Relaxed structures from a DFT study of C on N's site next to Si on N's site in Si3N4 (P63/m); on the N site with 3 Si at a mean 1.73 Å and the N site with 3 Si at a mean 1.73 Å

They can include metastable forms, forms that only their symmetry keeps from distorting, and reference structures, such as a clean host or a free molecule. Many lattices were held, and may come from another functional. Learned potentials proposed many of the starting structures, and made any amorphous part.

A supercell with the defect (1 C, 94 N and 73 Si atoms, charge +1, net moment 1 μB), relaxed in HSE06:
168
Lattice="0 -13.173 0 11.4082 -6.5865 0 -3.8027 6.5865 11.6245" pbc="T T T"
N 8.679 -15.389 0.714
Si 5.803 -14.464 0.727
Si 10.043 -14.315 0.724
N 5.308 -12.851 0.721
N 8.961 -11.219 0.722
N 1.384 -11.097 0.715
Si -0.228 -10.479 0.726
Si 7.395 -10.488 0.715
N -0.009 -8.778 0.733
N 7.609 -8.788 0.705
N 4.817 -8.727 0.724
Si 1.581 -8.126 0.725
Si 9.191 -8.12 0.716
Si 6.243 -7.748 0.716
N 1.323 -6.418 0.715
N 9.048 -6.395 0.724
N 5.249 -4.828 0.715
Si 3.629 -4.321 0.748
N 0.881 -2.132 0.724
Si 2.103 -14.097 0.753
Si 3.776 -2.215 1.386
N 10.404 -17.589 2.189
Si 7.934 -15.895 2.194
N 6.441 -15.012 2.202
N 9.976 -13.382 2.185
N 2.104 -13.217 2.226
Si 5.189 -11.933 2.203
Si 9.788 -11.66 2.181
Si 2.168 -11.513 2.204
N 3.794 -10.935 2.177
N 6.592 -10.947 2.185
Si 4.015 -9.216 2.182
N 9.983 -8.584 2.187
N 2.423 -8.536 2.187
N 6.262 -6.839 2.193
Si 1.294 -5.52 2.196
Si 9.022 -5.459 2.183
Si 6.079 -5.135 2.193
N 2.801 -4.707 2.207
N -0.023 -4.408 2.177
N 7.642 -4.412 2.178
Si 0.145 -2.695 2.193
C 3.784 -2.189 3.264
Si 5.456 -14.632 3.606
N 5.228 -12.916 3.623
N 8.97 -11.215 3.639
Si 7.401 -10.491 3.649
N -0.011 -8.775 3.644
N 4.816 -8.744 3.641
Si 9.188 -8.111 3.65
N 9.036 -6.387 3.643
N 5.214 -4.657 3.616
Si 3.6 -4.017 3.595
N 0.962 -2.18 3.627
Si 2.312 -1.093 3.601
N 8.688 -15.393 3.658
Si 10.04 -14.314 3.651
N 1.384 -11.076 3.677
Si -0.232 -10.475 3.659
N 7.609 -8.788 3.666
Si 1.579 -8.128 3.654
Si 6.237 -7.757 3.653
N 1.311 -6.423 3.666
Si 5.184 -11.996 5.095
Si 2.205 -11.619 5.097
N 3.803 -10.965 5.092
N 6.586 -10.986 5.096
Si 4.01 -9.249 5.093
N 2.427 -8.547 5.105
N -1.422 -6.79 5.105
N 6.21 -6.798 5.096
Si 1.359 -5.446 5.09
Si 8.993 -5.434 5.095
Si -1.599 -5.068 5.094
Si 6.029 -5.078 5.088
N -0.008 -4.394 5.092
N 2.789 -4.448 5.064
N 7.612 -4.394 5.088
Si 0.191 -2.682 5.092
Si 7.832 -2.683 5.091
N -1.388 -1.978 5.099
N 6.249 -1.95 5.062
N 2.353 -0.182 5.071
N -1.019 2.176 5.109
N 3.799 -2.194 6.437
N 8.627 -15.349 6.545
N 5.205 -12.967 6.53
N 8.977 -11.205 6.543
Si 7.396 -10.494 6.547
N 4.815 -8.754 6.544
Si 9.192 -8.104 6.548
Si 6.225 -7.742 6.548
N 1.398 -6.384 6.548
N 9.021 -6.378 6.546
N 5.182 -4.61 6.527
Si 3.592 -3.918 6.508
N 1.019 -2.181 6.531
Si 5.396 -1.516 6.512
Si 2.413 -1.15 6.509
N 1.374 -11.188 6.555
Si -0.213 -10.495 6.562
N -0.003 -8.779 6.582
N 7.604 -8.78 6.559
Si 1.589 -8.105 6.556
Si -1.385 -7.737 6.558
Si 5.184 -12.019 7.986
N 3.803 -10.979 7.992
N 6.584 -11 7.991
Si 4.013 -9.264 7.991
N 2.42 -8.554 8.016
N -1.41 -6.794 8.017
N 6.191 -6.786 7.99
Si 1.379 -5.425 7.983
Si -1.592 -5.06 7.993
Si 6.015 -5.063 7.982
N 0 -4.388 7.992
N 2.786 -4.411 7.967
N 7.606 -4.388 7.99
Si 0.209 -2.672 7.985
Si 7.814 -2.676 7.987
N -1.371 -1.966 7.992
N 6.228 -1.973 7.966
N 2.4 -0.208 7.968
Si -2.423 1.157 7.996
Si 2.215 1.517 7.989
N -1.014 2.182 8.023
Si 7.385 -10.485 9.436
N 4.856 -8.786 9.427
Si 6.233 -7.733 9.437
N -2.424 -4.558 9.425
N 5.175 -4.621 9.434
Si 3.602 -3.909 9.412
N 1.019 -2.167 9.433
N 3.808 -2.204 9.375
Si -2.216 -1.526 9.438
Si 5.387 -1.524 9.414
Si 2.434 -1.173 9.408
N -2.436 0.19 9.43
N 5.225 0.198 9.433
N 7.602 -8.777 9.453
Si 1.593 -8.088 9.464
Si -1.404 -7.732 9.477
N 1.395 -6.365 9.452
N 1.398 1.97 9.457
Si -0.199 2.654 9.481
N -2.79 4.399 9.453
N -0.003 -8.78 9.604
Si 5.213 -12.043 10.892
N 3.832 -11 10.891
N 6.596 -11.004 10.895
Si 4.091 -9.305 10.878
N 2.537 -8.498 10.879
N 6.177 -6.791 10.894
N -1.527 -6.709 10.881
Si 1.384 -5.361 10.862
Si 5.994 -5.071 10.891
Si -1.607 -4.976 10.883
N -0.001 -4.354 10.896
N 2.791 -4.374 10.87
N 7.589 -4.399 10.896
Si 7.768 -2.69 10.877
Si 0.214 -2.637 10.892
N -1.373 -1.952 10.895
N 6.194 -1.991 10.871
N 2.452 -0.249 10.861
Si -2.474 1.112 10.889
Si 2.268 1.457 10.868
N -1.004 2.039 10.894
